a 4-atom Zn cluster on Ru(0001), with a quarter layer of O in hcp hollows (2×2), lowest heaped or upright form by r2SCAN+rVV10 (remark: the slab's magnetism may be an artefact) -> min. d(Zn–Zn), intracluster 2.39 Å, shortest adsorbate–O(surface) distance 1.96 Å, total Bader charge of the cluster 1.11 e, net spin magnetisation of the cluster by Hirshfeld partitioning 0.0 μ_B, cluster adhesion energy referenced to the unrelaxed gas-phase cluster in its supported shape (positive means bound) 5.04 eV
5-layer MoSe2 in the AbA–BcB–CaC–AbA–CaC stacking order (bottom to top), site order: bottom to top, uppercase = anion by rev-vdW-DF2 with spin-orbit coupling (remark: not checked against measurements) -> difference in mean electrostatic potential at the atomic sites (layer 2 minus layer 1, counted from the bottom) -43.6 mV, difference in mean electrostatic potential at the atomic sites (layer 3 minus layer 2, counted from the bottom) -54.7 mV, difference in mean electrostatic potential at the atomic sites (layer 4 minus layer 3, counted from the bottom) -52.0 mV, difference in mean electrostatic potential at the atomic sites (layer 5 minus layer 4, counted from the bottom) 40.8 mV
splitting of surface-bound NiCl2 into surface-bound NiCl and Cl on the Al/Ni-terminated (110) face of NiAl already carrying 12.8 adsorbed aluminum atoms per square nanometer, lateral cell area: 0.94 nm² by harmonic transition-state theory on RPBE//rev-vdW-DF2 (remark: the surface itself rearranges) -> log10 kb (s⁻¹ per site, unit coverages) at 300 °C 5.8
gaseous TaCl4(NEt2), name: tetrachloro(diethylamido)tantalum by G0W0@ωB97X-D3(BJ)//ωB97X-D3(BJ) (remark: not checked against measurements) -> EB of occupied level 1 (numbered from the HOMO, degenerate levels grouped) 9.9 eV, EB of occupied level 2 (numbered from the HOMO, degenerate levels grouped) 10.5 eV, EB of occupied level 3 (numbered from the HOMO, degenerate levels grouped) 11.2 eV, EB of occupied level 4 (numbered from the HOMO, degenerate levels grouped) 12.0 eV, EB of occupied level 5 (numbered from the HOMO, degenerate levels grouped) 12.0 eV, EB of occupied level 6 (numbered from the HOMO, degenerate levels grouped) 12.9 eV
clean Ge(100)-p(2×2) with buckled dimers, band of the Hf-N stretch of N bonded to two C and Hf (one mode per cell) at the reacting site after the step Hf(NEtMe)4 → Hf(NEtMe)3* + NEtMe*, A_cell = 1.3 nm² by r2SCAN+rVV10 (remark: the product may have lower forms) -> harmonic frequency ω 534 cm-1, harmonic freq. (deuterated, H → D) 476 cm-1
AlH3(N(CH3)3) adsorbed on Al/Co-terminated CoAl(110) precovered with 6.6 CO per nm², 0.91 nm² cell by r2SCAN+rVV10//rev-vdW-DF2 (remark: the same calculation in rev-vdW-DF2 missed its lab check on clean surfaces; it may split as it lands; the slab's lower magnetic state isn't used) -> change in adsorption energy relative to the clean surface (positive = weaker binding) 0.37 eV
a shorted capacitor of wurtzite Al0.86B0.14N (0001) between Mo(111) electrodes, 8 cation planes thick, ordered alloy with zigzag chains of the rarer cation, bcc Mo strained to fit the film, abrupt single-domain model by r2SCAN+rVV10 (remark: not checked against measurements) -> minimum principal strain of the electrode matched to the film (tensile positive) 4.2 %, maximum principal strain of the electrode matched to the film (tensile positive) 4.5 %
amorphous multicomponent oxide with In, Ga and Zn cations in a mole ratio of 1:4:1, Ga atom (bonded to 4 O; 3.72 Å from the defect) at interstitial H (charge -1; as a hydroxyl; nearest metals In at 2.4 Å, Ga at 2.5 Å, Ga at 2.7 Å, In at 2.8 Å and In at 2.8 Å) by r2SCAN (remark: such values missed their lab check; a learned potential made the glass; metals trap two of the electrons, and in HSE06 such forms are almost never as stable as charge +1; includes a lasting rearrangement of the glass) -> ⁷¹Ga quadrupolar coupling constant C_Q -12.4 MHz, quadrupolar asymmetry parameter ηQ 0.60
bare Pnma-NiSi(010) (shortest cell edge along b), C atom (bonded to 3 H and N; one of 4 alike) of intact adsorbed Hf(NEtMe)4, surface coverage 0.44 nm⁻² by RPBE ΔSCF on r2SCAN+rVV10 geometries (remark: its lab check passed, but had no case like this; the thin slab distorts; the surface is metastable, as it has a lower form; a charge-transfer final state, so the main line may lie higher) -> C 1s core-level binding energy (CLBE, Fermi-level reference, aligned to one measured peak) 286.32 eV
a-GaZnO (Ga:Zn = 5:1), O atom (neighbours Ga at 1.86 Å (which has 4 O), Ga at 1.91 Å (4 O), Ga at 2.06 Å (5 O); 1.6 Å from the defect) at an O vacancy (charge +2; the missing O was bonded to 2 Ga and 1 Zn; nearest metals Ga at 2.0 Å, Ga at 2.1 Å, Zn at 2.5 Å, Ga at 3.6 Å and Zn at 3.7 Å) by LAK on r2SCAN geometries (remark: such values missed their lab check; a learned potential made the glass) -> C_Q(¹⁷O) 5.57 MHz, quadrupolar asymmetry parameter ηQ 0.24
Ir(acac)3* -> Ir(CH3C(O)CC(CH3)O)(acac)2* + H* on Ir(211), O precoverage 5.5 per nm², 1.82 nm² cell, acac: acetylacetonate by RPBE//rev-vdW-DF2 (remark: the layer rearranges into a higher form than its reference, and a lower one may exist; the search may have missed a lower arrangement of the layer; the reactant is unbound in this method, so this means little) -> barrier height from the adsorbed reactant to the transition state 1.20 eV
HfO2, tetragonal, S.G. P42/nmc, cation sites 12.5% Y and 6.25% Mo, stress-free, Hf26Y4Mo2O64 SQS supercell, one configuration by HSE06 (remark: not checked against measurements; the tetragonal cell is distorted, and is tetragonal only on average) -> mean optical dielectric constant 4.47
GaAl3P4 (P-43m), Cr_Al, ordered phase of the alloy by HSE06 (remark: this method missed its lab check on levels) -> spectral width of the emission at T = 300 K (h⁺ capture, initial q = -1) 0.27 eV
pair of parallel-oriented MoSi2N4 septuple layers stacked AbBcBbA BcCaCcB from bottom to top, out-of-plane pressure of 2 GPa, stacking labeled bottom to top, anions in uppercase by optB86b-vdW (remark: not checked against measurements) -> calculated energy gap 1.51 eV
wet chemical oxidation of the Si-Ge bond in SiGe (cluster model SiF3-Ge(GeH3)3) by HO2⁻ in water, reactants plus 3 explicit H2O, etchant conc. 1 M, multistep oxidative route by ωB97M-V/SMD//B3LYP-D4 (remark: this method missed its lab check; the change with temperature is unreliable; another path, with a much lower barrier, may be taken instead; ωB97M-V's barriers for Ge and SiGe are far above those from measured etch rates) -> Gibbs free energy barrier at 80 °C (largest rise from the reactants or any preceding minimum) 36.5 kJ mol⁻¹, log10 of the Eyring rate constant per bond (s⁻¹) at 80 °C and 1 M etchant 7.5
4H-SiC, S_C-Ti_Si associate, 4H polytype, charge 0, spin 1, on the quasi-cubic site of C and the quasi-cubic site of Si, about C3v symmetry, nucleus: Si with 4 C at 1.83 to 1.94 Å, 2.71 Å from the atom with the most spin, mean of 3 alike by HSE06 (remark: the isotropic part lacks core polarization) -> isotropic hyperfine interaction with the ²⁹Si nucleus -10.9 MHz, ²⁹Si anisotropic hyperfine parameter b (with A∥ = a + 2b) -0.45 MHz